With PBEsol, we obtain for HfAlS (P4/nmm, no. 129) an E_form of -0.96 eV atom⁻¹.
With HSE06, we obtain for FrYTe2 (P6_3/mmc, no. 194) a mean atomic volume of 40.3 Å³/atom.